First-principles data

Q: What does r²SCAN + one-dimensional multiphonon theory with HSE06 coupling give for germanium incorporated on the silicon sublattice next to phosphorus incorporated on the silicon sublattice in beta-Si₃N₄ (space group No. 176) (M_tot = 0 μ_B at q = -1, M_tot = 1 μ_B at q = -2, metastable state at q = -2) (remark: it has rearranged away from the named sites; one charge is never the lowest (negative U); such values missed their lab check badly, and real capture can be far faster)?
A: The electron trapping cross-section at 300 K, direct multiphonon mechanism, trap charge -1 before capture is 9.7e-20 cm².

Task: estimate the HISS + one-dimensional multiphonon theory with HSE06 coupling result for calcium incorporated on the gallium sublattice next to phosphorus incorporated on the nitrogen sublattice in GaN (M_tot = 0 μ_B at q = +1, M_tot = 1 μ_B at q = 0, metastable state at q = 0) (remark: a lower electronic state was found; the carrier changes its orbital on the way; one vibration describes it poorly; such values missed their lab check badly, and real capture can be far faster).
Answer: σp(T = 300 K) for direct multiphonon capture of a hole at a defect of charge 0 7.2e-18 cm²